When magnesium (Mg) (Fm-3m, No. 225) is calculated with PET-OMat-S (machine-learned potential), the modulus of rigidity (Hill average) is 12.10 GPa, the VRH-averaged elastic modulus E is 31.65 GPa, the C11 is 35.02 GPa, the C12 is 23.79 GPa, the C44 is 20.09 GPa and the VRH Poisson's ratio is 0.308. In experiments on Mg (P63/mmc), the Poisson's ratio is 0.29 (isotropic). In experiments on Mg (hcp, P63/mmc), the shear modulus is 17.3 GPa (polycrystal) and the Young's modulus is 45 GPa (298 K).
When SnGeSi2O8 (P2/m, No. 10) (uniaxial [010] strain of +2%) is calculated with PBE, the longest center-to-vertex distance in the Sn coordination polyhedron is 2.098 Å and the average strain perpendicular to the loading direction is -0.629 %.